Task: estimate the r²SCAN+U result for Cs2K4Fe2O5 (cesium potassium iron oxide) (space group C2/m, monoclinic).
Answer: net magnetic moment μ 0.00 μ_B/atom